Simulation summary

Compound; Case; Method; Remark; Result
reaction of the H2PO4⁻ anion with Sn(OH)3–OSn(OH)3 (model compound for SnO2) that cleaves the Sn–O linkage in water; plus 3 explicit H2O, etchant conc. 1 M, route beginning with attachment of the incoming group to the metal; ωB97M-V/SMD//B3LYP-D4; "this method missed its lab check; includes the metal's uptake of water; the metal may hold too few waters; forms with a further bridge, which can be much lower, were left out"; "ΔGRC relative to isolated reactants (T = 25 °C) -91.6 kJ/mol; ΔG of TS1 for Sn-O bond formation at 25 °C with respect to the separate reactants -81.5 kJ/mol; Gibbs free energy of the intermediate (bond intact, new non-water ligand on the metal) relative to the separated reactants at 25 °C -127.0 kJ/mol; free energy of the product complex with respect to the isolated reactants at 25 °C -90.4 kJ/mol"
the aqueous oxidation of the Ge-Ge bond of GeH2(GeH3)-GeH3 (a cluster model of germanium) by Br2; 3 further explicit waters, etchant at 1 mol/L, one-step oxidation; ωB97M-V/C-PCM//B3LYP-D4; this method missed its lab check; "ΔGRC relative to isolated reactants (T = 25 °C) 78.3 kJ/mol; ΔGTS relative to separated reactants, 2 Ge-Br bond formations, Ge-Ge scission and Br-Br scission, 25 °C 130.5 kJ/mol; free energy of the product complex with respect to the isolated reactants at 25 °C -183.3 kJ/mol"
Si-N bond cleavage in Si(OH)F2-NHSiH3 (silicon nitride cluster model) by HO2⁻ in water, O-O bond of HO2⁻ retained; with 3 extra explicit water molecules and 1 M etchant, via an associative route; ωB97M-V/SMD//B3LYP-D4; this method missed its lab check; "ΔGRC relative to isolated reactants (T = 25 °C) -28.1 kJ/mol; ΔG of TS1 for Si-O bond formation at 25 °C with respect to the separate reactants 14.3 kJ/mol; Gibbs free energy of the first intermediate (adduct) relative to the separated reactants at 25 °C -34.8 kJ/mol; Gibbs energy ΔG of the 2nd intermediate (addition complex) relative to the infinitely separated reactants at 25 °C 2.3 kJ/mol; free energy of the H-transfer transition state TS3 relative to the isolated reactants at 25 °C 11.2 kJ/mol; G(INT3, adduct) − G(separated reactants) at 25 °C 8.2 kJ/mol"
HBr attack on an In(OH)2(H2O)-NH2 cluster representing InN with In–N bond rupture in aqueous medium; 1 M pre-complexed etchant, +3 explicit H2O, new metal-ligand bond forms first; PBE0-D3(BJ)/SMD//B3LYP-D4; "this method missed its lab check; includes the metal's uptake of water; the metal may hold too few waters"; "ΔGRC relative to isolated reactants (T = 25 °C) -52.8 kJ/mol; Gibbs free energy of the intermediate (bond intact, new non-water ligand on the metal) relative to the separated reactants at 25 °C -68.3 kJ/mol; free energy of the product complex with respect to the isolated reactants at 25 °C -54.7 kJ/mol"
aqueous cleavage of the Si-C bond of SiF3-C≡CH (a cluster model of a low-k film, as made or after a plasma) by water; in neat water with 3 additional explicit waters, associative route; LC-ωPBE-D3(BJ)/SMD//B3LYP-D4; this method missed its lab check; "ΔGRC relative to isolated reactants (T = 25 °C) 20.8 kJ/mol; Gibbs free energy of the first intermediate (adduct) relative to the separated reactants at 25 °C -0.9 kJ/mol; Gibbs energy ΔG of the 2nd intermediate (addition complex) relative to the infinitely separated reactants at 25 °C -5.4 kJ/mol; Gibbs energy of the third transition state relative to the separated reactants (Si-C breaks and 2 H transfers, 25 °C) 78.7 kJ/mol; free energy of the product complex with respect to the isolated reactants at 25 °C -54.4 kJ/mol"
cleavage of the Si–O bond of a Si(OH)2-O unit in the ring cluster Si(OH)2O(SiH2O)4 (modelling SiO2) by H2PO4⁻ in aqueous solution; with 3 extra explicit water molecules and 1 M etchant, via an associative route; ωB97M-V/C-PCM//B3LYP-D4; this method missed its lab check; "ΔGRC relative to isolated reactants (T = 25 °C) 8.6 kJ/mol; ΔG of TS1 for Si-O bond formation at 25 °C with respect to the separate reactants 26.7 kJ/mol; G_rel of the intermediate (adduct, 25 °C, separated reactants as reference) 21.1 kJ/mol; Gibbs free energy of TS2 (Si–O bond cleavage with H transfer) relative to the separated reactants at 25 °C 47.1 kJ/mol; free energy of the product complex with respect to the isolated reactants at 25 °C -0.9 kJ/mol"
Si–O bond-breaking reaction of the HF2⁻ anion with the silylated oxide or low-κ film model cluster SiH(CH3)2-OSiH3 in water; with 3 extra explicit water molecules and 1 M etchant, via an associative route; ωB97M-V/C-PCM//B3LYP-D4; this method missed its lab check; "ΔGRC relative to isolated reactants (T = 25 °C) 39.3 kJ/mol; ΔG of TS1 for Si-F bond formation at 25 °C with respect to the separate reactants 84.9 kJ/mol; G_rel of the intermediate (adduct, 25 °C, separated reactants as reference) 53.3 kJ/mol; Gibbs free energy of TS2 (Si–O bond cleavage with H transfer) relative to the separated reactants at 25 °C 66.2 kJ/mol; free energy of the product complex with respect to the isolated reactants at 25 °C 41.5 kJ/mol"
cleavage of the Ti–O bond by H2O2 (O–O bond retained) in water for the Ti(OH)3-OTi(OH)3 cluster model of TiO2; plus 3 explicit H2O, etchant conc. 1 M, route beginning with attachment of the incoming group to the metal; PBE0-D3(BJ)/SMD//B3LYP-D4; "this method missed its lab check; includes the metal's uptake of water; the metal may hold too few waters; forms with a further bridge, which can be much lower, were left out"; "ΔGRC relative to isolated reactants (T = 25 °C) 15.9 kJ/mol; ΔG of TS1 for Ti-O bond formation at 25 °C with respect to the separate reactants 12.8 kJ/mol; TS2 free energy referenced to the free reactants (H-transfer step, T = 25 °C) 14.8 kJ/mol; free energy of intermediate 2, with the bond unbroken and a new non-aqua ligand on the metal centre, relative to the isolated reactants at 25 °C -3.5 kJ/mol; free energy of the H-transfer transition state TS3 relative to the isolated reactants at 25 °C -7.1 kJ/mol"